Calculated properties

IrO₂ (iridium oxide) [#136], Naᵢ migration by optB86b-vdW on r²SCAN geometries (remark: not checked against measurements) → diffusion barrier along [001] 0.23 eV, upper bound on the migration barrier for three-dimensional diffusion 3.11 eV, highest saddle-point energy along the Na diffusion path relative to bulk Na 1.49 eV
Ir(acac)(CO)₂ + HBr → IrH(acac)Br(CO)₂ (gas-phase oxidative addition), acac: acetylacetonate by ωB97X-D3(BJ) → Hirshfeld charge q_Ir in reactant 1 0.09 e, R_Br–H (reacting bond in reactant 2) 1.42 Å, MBO of the reacting Br–H bond in reactant 2 0.99, Hirshfeld partial charge on the Br atom of the second reactant -0.10 e
near-interfacial As vacancy in the HfO₂/GaAs(001) heterostructure (Ga-terminated substrate), 4.7 Å into the GaAs from interface 1, the upper cation-terminated (001) face of GaAs against HfO2, at a site bonded to 4 Ga by DFT-HSE06 (remark: one site in one model; a metastable level; the defect moves or rebonds away from this site; not converged with the cell's size; this method missed its lab check) → (-2/-3) charge transition level above the VBM of amorphous HfO₂ 2.99 eV, (-2/-3) charge transition level below the CBM of amorphous HfO₂ 2.56 eV
three-step thermal ALD of iridium on the Ir(211) surface with an Ir(hfacac)(CO)₂–O₂–H₂ pulse sequence, doses: 10 Pa for 2 s then 100 Pa for 10 s then 100 Pa for 10 s, with 5 s purges, hfac: hexafluoroacetylacetonate by a mean-field microkinetic model on RPBE//rev-vdW-DF2 (worse than guessing on published processes) (remark: this model missed its lab check; every site acts as a step edge in the model; the precursor already loosens a ligand as it lands; the model has no sink for the precursor's carbon, so any that stays limits growth; etching, with solid C favoured; that may be false, as this functional puts deposition too far uphill; etching may be this functional's error) → net growth per cycle (GPC) of Ir at 100 °C -0.78 atoms/nm²
interstitial hydrogen near the 4H-SiC(0001)/Al₂O₃ interface, 2.5 Å into the 4H-SiC from interface 2, the C face, (000-1), of 4H-SiC against Al2O3, bonded to 1 C + 1 Si at charge +1, bonded to 1 C at charge -1 by DFT-HSE06 (remark: one site in one model; a metastable level; this method missed its lab check; includes rebonding) → ε_vert(0 → -1) − E_VBM of 4H-SiC 3.12 eV, E_relax after vertical transition (0 → -1) 1.31 eV, ε_vert(-1 → 0) − E_VBM of 4H-SiC 0.56 eV, E_relax after vertical transition (-1 → 0) 1.25 eV, configuration-coordinate difference ΔQ between the 0 and -1 charge states 4.3 amu^½ Å
InP (indium phosphide) [#216], interstitial lithium at the 90° Shockley partial with an indium core, Burgers vector 1/6⟨112⟩, line along ⟨110⟩, glide plane (111), core structure: glide set, with the double-period reconstruction, one defect per 16.7 Å of line by HSE06 on r²SCAN geometries (remark: the same calculation in r2SCAN missed its lab check in Si; includes the potential of a charged line, which depends on the cell) → dislocation binding energy of the defect with charge +1, positive if attractive 0.37 eV
ordered Hf₀.₅Zr₀.₅O₂ [#7], La-Al pair (LaHf–AlHf), polar orthorhombic phase, Hf and Zr in alternate (001) planes, charge -1, spin 1/2, about C1 symmetry, nucleus: La with 8 O at 2.21 to 2.95 Å, part of the defect, 2.6 Å from the atom with the most spin by PBEsol on HSE06 geometries (remark: this charge is never the stable one) → spin-up minus spin-down electron count in the atom's Voronoi cell 0.011 electrons
C [Fd-3m], In on C's site, charge +1, spin 1, about C3v symmetry, nucleus: C with 3 C at 1.48 to 1.50 Å and 1 In at 1.93 Å, with the most spin, mean of 3 alike by r²SCAN on HSE06 geometries → spin-up minus spin-down electron count in the atom's Voronoi cell 0.318 electrons